compound; symmetry; system; theory; remark; result
reaction Al(CH₃)₂ClI* + TiI₃* → Ti(CH₃)I₃* + Al(CH₃)ClI* on the Al-terminated Al₃Ti(110) surface; -; -; harmonic transition-state theory on optB88-vdW//rev-vdW-DF2; "the same calculation in rev-vdW-DF2 missed its lab check on barriers; only an estimate, as no saddle converged"; "common logarithm of the rate constant of the forward reaction in s⁻¹ per site, at 200 °C and unit coverages 1.6; common logarithm of the rate constant of the forward reaction in s⁻¹ per site, at 300 °C and unit coverages 3.3; common logarithm of the rate constant of the forward reaction in s⁻¹ per site, at 400 °C and unit coverages 4.5; log10 of the reverse rate constant in s⁻¹ at 300 °C, per site at unit coverages 2.0"
elementary step SiClI* + * → SiCl* + I* on TaSi₂(101̄2) with Si termination; -; -; harmonic transition-state theory on r2SCAN+rVV10//rev-vdW-DF2; the same calculation in rev-vdW-DF2 missed its lab check on barriers; "log10 of the forward rate coefficient in s⁻¹ at 200 °C 12.3; log10 of the forward rate coefficient in s⁻¹ at 300 °C 12.3; log10 of the forward rate coefficient in s⁻¹ at 400 °C 12.4"
gaseous ReF5; -; name: rhenium pentafluoride; ωB97M-V without VV10//ωB97X-D3(BJ); not checked against measurements; static electronic polarizability (αxx + αyy + αzz)/3 6.32 Å^3
MoS₂; P6₃/mmc; 2H polytype, in tension along [2-1-10], other stresses relaxed; rev-vdW-DF2; the structure may change to another form before the highest stress; "σ_true at 15% tensile strain 15.6 GPa; σ_true at 15.3% tensile strain 15.8 GPa; σ_true at 15.6% tensile strain 16.1 GPa; σ_true at 15.9% tensile strain 16.0 GPa; σ_true at 16.2% tensile strain 16.3 GPa; σ_true at 16.6% tensile strain 16.3 GPa"
cubic diamond (C); -; substitutional yttrium, charge -1, no free-carrier scattering, 1e20 defects/cm³; PBEsol (partly with r2SCAN force constants) + T-matrix and Boltzmann transport; "the same calculation in r2SCAN missed its lab check on dopants that give free carriers; from a small supercell, whose images affect the defect strongly"; "phonon heat conductivity at a temperature of 200 K 434 W/m-K; phonon heat conductivity at a temperature of 400 K 379 W/m-K; phonon heat conductivity at a temperature of 600 K 352 W/m-K"
amorphous Al2O3 with 7.2 OH per nm²; -; "reaction O-[C4H12NSi]* + MoF6 → O-MoF5* + [C4H12NSi]F at a full inhibitor layer of bis(dimethylamino)dimethylsilane (bound by SiMe2(NMe2)2 + H* → SiC4H12N* + C2H7N; 1.8 per nm²), less one molecule per cell,, 1.11 nm² cell, gas at 10 Pa"; transition-state theory on rev-vdW-DF2//r2SCAN+rVV10; "not checked against measurements; from a constrained structure, not a true saddle; one patch of a glass that a learned potential made; the slab has a lower form; with estimated vibrations"; log10 of the surface reaction rate constant relative to the adsorbed state, k in s⁻¹, T = 400 °C 5.6
gas-phase ligand exchange via proton transfer TaCl₅ + (CH₃)₃CNH₂ → Ta((CH₃)₃CNH)Cl₄ + HCl; -; -; ωB97X-D3(BJ); -; "activation entropy ΔS‡ at 298 K and 1 bar for the singlet pathway from isolated reactants -176.0 J/(mol K); zero-point vibrational energy contribution to the enthalpy of activation from separated reactants along the singlet path -8.8 kJ/mol"
ordered Mg₀.₇₅Cd₀.₂₅Te; P4̄3m; manganese substituting for cadmium, an ordered alloy; DD-RSH-CAM; -; "shortest Mn–Te bond length, q = 0 2.81 Å; Mn displacement from the ideal lattice site, charge state 0 0.00 Å"
amorphous InGaZnO4 of low density (5.24 g/cm³); -; -; r²SCAN; a learned potential made the glass; "mean q_Bader(In) 1.93 e; mean q_Bader(Ga) 1.94 e; mean q_Bader(Zn) 1.31 e; mean q_Bader(O) -1.30 e"
the reaction cyclo[CH(SiCl)CHCHCHCH]* → cyclo[CH(Si)CHCHCHCH]* + Cl* on Si-terminated NiSi2(111); -; -; optB88-vdW//rev-vdW-DF2; the same calculation in rev-vdW-DF2 missed its lab check; energy barrier for the surface reaction from the adsorbed initial state 0.54 eV
amorphous Ga2O3; -; "O atom (bonded to 3 Ga; 3.31 Å from the defect) at an O vacancy holding one H (charge +1; as H on metal; the missing O was bonded to 3 Ga; nearest metals Ga at 1.8 Å, Ga at 2.0 Å, Ga at 2.9 Å, Ga at 3.0 Å and Ga at 3.4 Å)"; HSE06 on r2SCAN geometries; "such values missed their lab check; a learned potential made the glass"; ¹⁷O C_Q 6.09 MHz
ZrB₂; P6/mmm; diffusion of interstitial tungsten; r²SCAN; not checked against measurements; ΔE (true interstitial − most stable form, on a host atom's site) 0.25 eV
CrB-type ScSi; -; (010) top surface, current along [001], single crystal with fully diffuse surfaces; r2SCAN + a Boltzmann size-effect model; "not checked against measurements; its bulk resistivity comes from a calculation that missed its lab check"; "resistivity of a 5 nm wide square wire at 295 K 16.3 μΩ cm; resistivity of a 10 nm wide square wire at 295 K 12.5 μΩ cm; resistivity of a 20 nm wide square wire at 295 K 10.6 μΩ cm"
InSb; F4̄3m; Sb vacancy at the (111) intrinsic stacking fault, charge +1, relative to its site in the bulk on the polar fault's lower-energy side; PBEsol on rescaled r2SCAN geometries (VASP); "not checked against measurements; the reference site may not be converged; uncertain by about 0.005 eV from the potential step across the fault"; "relative energy of the site in a hexagonally stacked layer 0.5 Å from the fault centre towards the anion-terminated face -0.056 eV; E_site at d = 3.3 Å from the fault center (cation-face side, hexagonal layer) -0.009 eV"
Si; -; interstitial boron, charge 0, spin 1/2, about Cs symmetry, nucleus: Si with 4 Si at 2.34 to 2.35 Å, 3.48 Å from the atom with the most spin, mean of 2 alike; PBEsol on HSE06 geometries; "this charge is never the stable one; the isotropic part lacks core polarization"; "²⁹Si isotropic hyperfine coupling constant -19.6 MHz; A_dip(²⁹Si) (A∥ = A_iso + 2A_dip) -2.55 MHz"
GaAs (110) surface, otherwise clean; -; "reaction Ga(CH3)2* → GaCH3* + CH3* (decomposition of an adsorbed fragment; the group's CH3 moves to a surface Ga atom that is bonded to its site, and its Ga atom bonds to a surface As atom that is two bonds from its site) at two bonded surface atoms (Ga-CH3 and As-Ga(CH3)2), 1.35 nm² cell"; ωB97M-V//r2SCAN+rVV10; not checked against measurements; reaction energy, E(products) − E(reactants) 0.41 eV
amorphous mixed oxide of indium, gallium and zinc in the atomic proportions 1:3:6; -; "O atom (neighbours Ga at 1.78 Å (which has 3 O), Ga at 1.79 Å (4 O), Zn at 2.25 Å (5 O); 2.64 Å from the defect) at an O vacancy (charge +1; the missing O was bonded to 1 Ga and 3 Zn; nearest metals Ga at 1.8 Å, Zn at 1.9 Å, Zn at 2.1 Å, Zn at 2.6 Å and Zn at 3.3 Å)"; HSE06 on r2SCAN geometries; "not checked against measurements; a learned potential made the glass; this form is never the stable one in HSE06"; "A_iso(¹⁷O) -48.2 MHz; smallest-magnitude ¹⁷O A-tensor principal component -36.6 MHz; principal ¹⁷O hyperfine coupling constant of intermediate magnitude -36.8 MHz; principal ¹⁷O HFCC (largest in magnitude) -71.2 MHz"
HfCl(NH₂) + Cl⁺ + 2e⁻ channel in the electron ionization of gas-phase HfCl₂(NH₂); -; -; ωB97M-V//ωB97X-D3(BJ); "not checked against measurements; the spin-orbit correction may lower a closed shell slightly too much"; 0 K thermochemical threshold energy 18.12 eV
the reaction NHNH* → 2 NH* on N-terminated ε-TaN(10-11); -; -; RPBE//rev-vdW-DF2; -; "energy barrier for the surface reaction from the adsorbed initial state 0.93 eV; ETS relative to the gas-phase reactant -2.66 eV"
Ta at the Σ5 (310)[001] symmetric tilt grain boundary in fcc Cu; -; substituting for Cu 2.7 Å from the boundary plane, one solute atom per 0.81 nm²; r²SCAN; this method missed its lab check; solute binding energy relative to a substitutional site in bulk Cu, negative if bound -0.26 eV
hexagonal La2O3; P-3m1; vanadium (V, which isn't a vacancy) on La's site, with the pure elements as reservoirs; HSE06; "a hybrid suits this metal reservoir poorly; not checked against measurements"; "formation energy with the Fermi level at midgap 2.35 eV; equilibrium charge state for a mid-gap Fermi level 1 e; formation energy at the VBM for charge state +2 -2.75 eV; formation energy at the VBM for charge state +1 -0.29 eV; formation energy at the VBM for charge state 0 2.74 eV; formation energy at the VBM for charge state -1 7.02 eV"
Ti_Al at the Σ5 (310)[001] STGB of CsCl-type NiAl; -; one solute atom per 0.78 nm²; r²SCAN; not checked against measurements; segregation energy at the most stable site, relative to a substitutional site in bulk NiAl (negative = favorable segregation) -0.29 eV
elementary step C₂H₅* + * → C₂H₄* + H* on CoSi₂(111) with Si termination; -; -; RPBE//rev-vdW-DF2; the barrier may be too low, as DFT didn't follow the whole path; energy barrier for the surface reaction from the adsorbed initial state 1.43 eV
baddeleyite-type HfO₂; -; nickel substituting for hafnium, charge 0, spin 1, about C1 symmetry, nucleus: Ni with 6 O at 1.86 to 2.18 Å, part of the defect and with the most spin; DD-PBE0 on HSE06 geometries; "transition-metal guests' couplings missed their lab check; the ground state is unsure; the orbital term is left out, and may be large"; ⁶¹Ni anisotropic hyperfine interaction constant b (A∥ = a + 2b) -34.3 MHz
LaGa₂; P6/mmm; r2SCAN structure; r2SCAN + Boltzmann transport with a constant relaxation time; "this method missed its lab check on Hall coefficients for a constant mean free path; the lattice has imaginary phonons at 295 K in one or more functionals; a component's sign depends on the scattering that is assumed"; "low-field ordinary Hall constant at 295 K for a field applied along the a direction (positive if hole-like) 3.29 ×10⁻¹⁰ m³/C; ordinary Hall resistivity per unit field ρH/B at 295 K for weak B along c (negative for electron-like conduction) 2.27 ×10⁻¹⁰ m³/C; ordinary ⟨RH⟩ (295 K, B → 0, orientation average) 2.95 ×10⁻¹⁰ m³/C"
ZnO; -; titanium substituting for zinc, with the pure elements as reservoirs; rev-vdW-DF2 with HSE06 band edges; not checked against measurements; "formation energy with the Fermi level at midgap -5.09 eV; equilibrium charge state for a mid-gap Fermi level 2 e"
gaseous Ni(dmamp)2; -; name: bis(1-dimethylamino-2-methyl-2-propoxo)nickel; PBE0-D3(BJ)//ωB97X-D3(BJ); not checked against measurements; "IE_v 6.33 eV; adiabatic IE 6.03 eV; EA_adiab 0.20 eV; VDE of the anion 0.58 eV"
amorphous Ga-Zn oxide (Ga:Zn = 1:1); -; O atom (bonded to 3 Ga at 1.90 to 1.95 Å), defect-free, quenched sample 2; HSE06 on r2SCAN geometries; "such values missed their lab check; a learned potential made the glass"; ¹⁷O C_Q 6.30 MHz
gas-phase reaction Al(CH2tBu)Cl2 → AlCl2 + CH2tBu; -; -; a collision-limit estimate on r2SCAN-D4//PBE0-D3(BJ); not checked against measurements; "upper-bound log10 k(p→∞) at 200 °C, with k in s⁻¹ -14.1; upper-bound log10 k(p→∞) at 300 °C, with k in s⁻¹ -8.1; upper-bound log10 k(p→∞) at 400 °C, with k in s⁻¹ -3.9"
Σ7 (321)[-111] symmetric tilt grain boundary in rock-salt TiC; -; -; RPBE; not checked against measurements; specific grain boundary energy 2.176 J m-2
gas-phase protolysis Ir(acac)(CO)2 + CH3OH → Ir(CH3O)(CO)2 + Hacac; -; Hacac: acetylacetone (enol), acac: acetylacetonate; transition-state theory with Eckart tunneling on ωB97M-V//ωB97X-D3(BJ); "this method missed its lab check on rates; in ωB97M-V at 300 °C it's limited by the products' separation, so only an upper bound"; "base-10 logarithm of the high-pressure-limit probability of reaction per collision at 100 °C -18.9; base-10 logarithm of the high-pressure-limit probability of reaction per collision at 200 °C -14.5; base-10 logarithm of the high-pressure-limit probability of reaction per collision at 300 °C -11.9; base-10 logarithm of the high-pressure-limit probability of reaction per collision at 400 °C -10.6"
gas-phase EI fragmentation MoHF + e⁻ → [MoH]⁺ + F + 2e⁻; -; -; PBE0-D3(BJ)//ωB97X-D3(BJ); not checked against measurements; 0 K thermochemical threshold energy 12.60 eV